When V_O defect in amorphous Sn-Zn oxide, Sn/Zn = 1/2 is calculated with HISS (remark: a learned potential made the glass; not checked against measurements), the SD over sites of the lowest one-hop vacancy diffusion barrier, charge state +2 is 0.38 eV.
We ran HSE06 on interstitial H in amorphous In-Hf-Zn oxide (In:Hf:Zn = 3:1:2) (remark: a learned potential made the glass; not checked against measurements) and found that its standard deviation among sites of the lowest single-hop oxygen-to-oxygen proton hopping barrier, charge state +1 is 0.24 eV.